Interstitial Na at the perfect screw dislocation in Ge in Fd-3m (Burgers vector 1/2⟨110⟩, line along ⟨110⟩, core structure: glide set, reconstructed with a double period, one defect per 16.1 Å of line) was studied in r2SCAN, where its shortest interatomic distance to Na at the core in charge state +1 equals 2.85 Å, its Löwdin atomic charge of Na at the dislocation core (defect charge state +1) equals 0.75 e, its core-centre distance of the minimum-energy site, charge +1 equals 1.5 Å and its excess Voronoi volume, in the undecorated dislocation core, of the lowest-energy site for defect charge +1 equals 5.4 %.